Calculated properties

compound; symmetry; case; theory; result; measured
Al2In2N7Sc3; R-3m, no. 166; biaxially strained by +2% in the (0001) plane, cell otherwise fixed; HSE06 hybrid DFT; lowest optical phonon at the zone centre (negative if imaginary) 72.40 cm⁻¹; -
NbO4Sc; F-43m, no. 216; -; GGA-PBEsol; volume 28.2 Å³/atom; -
InGaBi2S2; Cm; -; r2SCAN+D3(BJ); volume 28.6 Å³/atom; -
KZn2InSe4; I222; -; PET-OMat-S+D3(BJ) (machine-learned potential); formation energy -0.62 eV/atom; -
CoMn2Ni3; P3m1, no. 156; -; LAK; magnetic moment 1.82 μB/atom; -
AlB2P2Sb; P3m1, no. 156; with the lattice vectors of GaB2P2Sb; revTPSS; calculated band gap 0.32 eV; -
PdPtSi2Zr2; Pmn21, no. 31; -; PET-OMAD-S (machine-learned potential); bulk modulus 168 GPa; -
Cd4HgSTe4; R3m, no. 160; -; TASK; hole mass (harmonic mean over directions) 0.233 m_e; -
Pb6S5Te; C2/m; -; GGA-PBEsol; "shear modulus (Hill average) 29.49 GPa; Young's modulus (Hill average) 75.17 GPa; Poisson's ratio (Hill average) 0.275; longitudinal speed of sound in a polycrystal 3.475 km/s; transverse speed of sound in a polycrystal 1.937 km/s"; -
NaO; P63/mmc, no. 194; under an applied pressure of 3 GPa; r2SCAN meta-GGA; "lattice constant a 3.635 Å; lattice constant c 8.086 Å; density 2.799 g/cm³; mean distance to the nearest neighbour 1.942 Å; shortest distance from O to its first shell of neighbours 1.545 Å; longest distance from O to its first shell of neighbours 1.545 Å"; NaO (hexagonal, P-62m) at ambient pressure: density 2.6 g/cm³
eta-N2Ti3; R-3m, no. 166; -; HSE06 hybrid DFT; formation energy -1.62 eV/atom; -
Mg2N4SiSn; I-42m, no. 121; under an applied pressure of 2 GPa; DD-RSH-CAM; calculated smallest direct gap 3.929 eV; -